When glassy germanium-silicon-phosphorus-selenium (16 at.% Ge, 11 at.% Si, 6 at.% P and 67 at.% Se) is calculated with r2SCAN with HSE06's shift (remark: a learned potential made the glass; this method failed a lab check: Tauc gap, between like materials), the calculated E_Tauc is 1.602 eV.
When glassy Nb/Ta-doped TeO2 (15 cation % Nb and 5 cation % Ta) is calculated with r2SCAN with HSE06's shift (remark: a learned potential made the glass), the calculated E_Tauc is 3.419 eV and the refractive index at a wavelength of 633 nm is 2.213.
When glassy germanium-antimony-tellurium (21 at.% Ge, 18 at.% Sb and 61 at.% Te) is calculated with r2SCAN with HSE06's shift (remark: a learned potential made the glass; this method failed a lab check: Tauc gap, between like materials), the calculated E_Tauc is 0.583 eV.
We ran r2SCAN with HSE06's shift on glassy Si-Ti-B-O (cation ratio Si:Ti:B = 73:17:10) (remark: a learned potential made the glass) and found that its calculated E_Tauc is 4.905 eV and its refractive index at a wavelength of 633 nm is 1.590.
We ran r2SCAN with HSE06's shift on amorphous Ge37Sb27S36 (remark: a learned potential made the glass; this method failed a lab check: Tauc gap, between like materials) and found that its calculated E_Tauc is 0.667 eV.
When amorphous Si15Se85 is calculated with r2SCAN with HSE06's shift (remark: a learned potential made the glass; this method failed a lab check: Tauc gap, between like materials), the calculated E_Tauc is 1.682 eV.
When glassy antimony-tellurium-selenium (42 at.% Sb, 23 at.% Te and 35 at.% Se) is calculated with r2SCAN with HSE06's shift (remark: a learned potential made the glass; this method failed a lab check: Tauc gap, between like materials), the calculated E_Tauc is 0.909 eV.
We ran r2SCAN with HSE06's shift on glassy Si/Sr-doped Al2O3 (17 cation % Si and 5 cation % Sr) (remark: a learned potential made the glass) and found that its calculated E_Tauc is 5.892 eV and its refractive index at a wavelength of 633 nm is 1.636.
When amorphous Ti73Hf27 oxide is calculated with r2SCAN with HSE06's shift (remark: a learned potential made the glass), the calculated E_Tauc is 4.109 eV and the refractive index at a wavelength of 633 nm is 2.302.
We ran r2SCAN with HSE06's shift on glassy Al-Hf-Si-O (cation ratio Al:Hf:Si = 40:37:23) (remark: a learned potential made the glass) and found that its calculated E_Tauc is 5.860 eV and its refractive index at a wavelength of 633 nm is 1.810.
We ran r2SCAN with HSE06's shift on glassy Si-Sr-B-O (cation ratio Si:Sr:B = 40:40:20) (remark: a learned potential made the glass) and found that its calculated E_Tauc is 6.150 eV and its refractive index at a wavelength of 633 nm is 1.612.
When glassy Hf-Si-Ta-O (cation ratio Hf:Si:Ta = 56:32:12) is calculated with r2SCAN with HSE06's shift (remark: a learned potential made the glass), the calculated E_Tauc is 5.262 eV and the refractive index at a wavelength of 633 nm is 1.875.
We ran r2SCAN with HSE06's shift on glassy Si20.9B19.3O37.7N22.1 (remark: a learned potential made the glass) and found that its calculated E_Tauc is 5.496 eV and its refractive index at a wavelength of 633 nm is 1.616.
We ran r2SCAN with HSE06's shift on amorphous Ge35Sb24Te29S12 (remark: a learned potential made the glass; this method failed a lab check: Tauc gap, between like materials) and found that its calculated E_Tauc is 0.586 eV.
We ran r2SCAN with HSE06's shift on glassy Si/Al-doped HfO2 (15 cation % Si and 5 cation % Al) (remark: a learned potential made the glass) and found that its calculated E_Tauc is 5.647 eV and its refractive index at a wavelength of 633 nm is 1.994.
When glassy (Ge0.51Ti0.49)O2 is calculated with r2SCAN with HSE06's shift (remark: a learned potential made the glass), the calculated E_Tauc is 4.513 eV and the refractive index at a wavelength of 633 nm is 1.944.